cubic MgTaRu2 (space group Fm-3m), (110) surface plane, 6.6 Å film | DFT (r2SCAN) | N(E) within ~0.2 eV of E_F 0.709 states/eV per atom